Computed values

formula	case	theory	remark	activation barrier from the adsorbed reactant [eV]
CH3NC(CH3)(O)NCH3* decomposition to Me-amd* and O* over Ru(10-11)	Me-amd: N,N'-dimethylacetamidinate	optB88-vdW//rev-vdW-DF2	the same calculation in rev-vdW-DF2 missed its lab check	0.41
OH(a) → H(a) + O(a) dissociation step on the Mo(111) facet	-	rev-vdW-DF2	this method missed its lab check	0.87